First-principles data

Formula; Space group; Case; Method; Result
Pd2Cu13; P-1; Ag substituting for Pd, 1 in 4; r2SCAN+SOC; electronic density of states near the Fermi level (within about 0.4 eV) 0.300 states/eV per atom
Sr10Si10O; C2/m; -; vdW-DF3-opt2; electronic density of states near the Fermi level (within about 0.4 eV) 0.332 states/eV per atom
AuSn3Sb; P21/c; -; PBEsol+D3(BJ); electronic density of states near the Fermi level (within about 0.4 eV) 0.409 states/eV per atom
Y3Zn11; C2/m; neutral interstitial Y, supercell of 28 atoms; GGA-PBEsol; electronic density of states near the Fermi level (within about 0.4 eV) 0.409 states/eV per atom
V4AuCuC2; P-6m2; Ni substituting for Cu, 1 in 4; r²SCAN; electronic density of states near the Fermi level (within about 0.4 eV) 0.644 states/eV per atom
Hf3NbRh12; Im-3m; -; GGA-PBEsol; "electronic density of states near the Fermi level (within about 0.4 eV) 0.829 states/eV per atom; enthalpy of mixing ΔH_mix from the Pm-3m end members NbRh3 and HfRh3 -7.732 meV per atom"
CuCd6InO8; P-42m; Na substituting for Cd (site 3 of 3), 1 in 12; r²SCAN; "electronic density of states near the Fermi level (within about 0.4 eV) 0.121 states/eV per atom; spin polarization ratio near the Fermi energy -66.04 %; M_tot per cell 1.774 Bohr magnetons; largest atomic spin magnetic moment 0.603 Bohr magnetons"
RuNiCuAl3; P3m1; -; MN15-L; electronic density of states near the Fermi level (within about 0.4 eV) 0.430 states/eV per atom